Simulation summary

| Compound | Space group | Case | Functional | Remark | Result |
|---|---|---|---|---|---|
| Zr2TiVS8 | P-3m1, trigonal | neutral H interstitial (H_{i}), 36-atom cell | PBEsol+SOC | doubtful: the moment doesn't fit the electron count, so bands are partly filled on this k-mesh | total magnetic moment per cell 2.981 μB; maximum site-projected spin moment 1.234 μB; maximum magnitude of the site-projected orbital moment 0.021 μB |
| YMnPt6 | P4/mmm, tetragonal | Cu replacing Pt (Cu_{Pt}) (next to 4 Mn and 8 Pt), 1 in 24 | r²SCAN | doubtful | total magnetic moment per cell 18.65 μB |
| Lu2Te3 | R-3 | Zr substituting for Lu (site 2 of 3), 1 in 12 | r²SCAN | - | total magnetic moment per cell 1 μB; maximum site-projected spin moment 0.552 μB |
| Ag2GeTe3 | Cc, monoclinic | Nb replacing Ge (Nb_{Ge}), 1 in 6 | r²SCAN | - | total magnetic moment per cell 0.976 μB; maximum site-projected spin moment 0.551 μB |
| ZnInAlTe4 | I-4 | Hf substituting for In, 1 in 5 | GAM | - | total magnetic moment per cell 0.922 μB; maximum site-projected spin moment 0.518 μB |
| Rb2PdI6 (rubidium hexaiodopalladate(IV)) | I4/m, tetragonal | neutral I vacancy (V_{I}) (5-fold site), 36-atom cell | HSE | - | total magnetic moment per cell 1 μB; maximum site-projected spin moment 0.346 μB |
| Cs2Pt3S4 | Fmmm, orthorhombic | Cl replacing S (Cl_{S}), 1 in 16 | r²SCAN | - | total magnetic moment per cell 1 μB; maximum site-projected spin moment 0.182 μB |
| Sr2ZnO2I2 | C2/m, monoclinic | S replacing I (S_{I}), 1 in 12 | N12 | - | total magnetic moment per cell 1.002 μB; maximum site-projected spin moment 0.402 μB |